Computed values

Mg3Ga7 [C2/m, #12]
functional: r2SCAN meta-GGA
CIELAB lightness L*: 94
CIE a*: 1
CIE b*: 0.00
C*: 1

ScZr4As5 [Immm]
functional: r2SCAN meta-GGA
CIELAB lightness L*: 67
CIE a*: -1
CIE b*: -2
C*: 2

LaY2Sn [P4/mmm, #123]
functional: r2SCAN meta-GGA
CIELAB lightness L*: 78
CIE a*: -2
CIE b*: 9
C*: 9

La6P3Se2S [C2/m, #12]
functional: r²SCAN+rVV10
CIELAB lightness L*: 53
CIE a*: -10
CIE b*: -11
C*: 15

Mg8Ni2Pd [C2/m, #12]
functional: r2SCAN meta-GGA
CIELAB lightness L*: 85
CIE a*: -3
CIE b*: -2
C*: 4

La4Zn3Bi8 [I-42m, #121]
functional: r²SCAN+rVV10
CIELAB lightness L*: 77
CIE a*: 2
CIE b*: -1
C*: 2

WRhPdPt [P4mm, #99]
functional: r2SCAN meta-GGA
CIELAB lightness L*: 84
CIE a*: -2
CIE b*: 0.00
C*: 2

Ni3PdSi4 [P2_1/m, #11]
functional: r2SCAN meta-GGA
CIELAB lightness L*: 76
CIE a*: -2
CIE b*: 2
C*: 3

Mn2CoInN [P4/mmm]
functional: r2SCAN meta-GGA
CIELAB lightness L*: 73
CIE a*: 2
CIE b*: 1
C*: 2

ScRuSb [P-62m, #189]
functional: r2SCAN meta-GGA
CIELAB lightness L*: 75
CIE a*: -2
CIE b*: -1
C*: 3

FePd6Au [P4/mmm]
functional: r2SCAN meta-GGA
CIELAB lightness L*: 86
CIE a*: 0.00
CIE b*: 3
C*: 3

Pt3Cu2In [Cmmm, #65]
functional: r2SCAN meta-GGA
CIELAB lightness L*: 79
CIE a*: 3
CIE b*: -1
C*: 3

Ba2CuAu6In [C2/m, #12]
functional: r2SCAN meta-GGA
CIELAB lightness L*: 81
CIE a*: 0.00
CIE b*: 9
C*: 9

CaAu5Zn2 [Immm, #71]
functional: r2SCAN meta-GGA
CIELAB lightness L*: 90
CIE a*: -3
CIE b*: 9
C*: 10

Sc3Ru2Zn [P-3m1, #164]
functional: r2SCAN meta-GGA
CIELAB lightness L*: 74
CIE a*: 0.00
CIE b*: 4
C*: 4

MnFe2PtN [P4/mmm]
functional: r2SCAN meta-GGA
CIELAB lightness L*: 75
CIE a*: -4
CIE b*: 2
C*: 4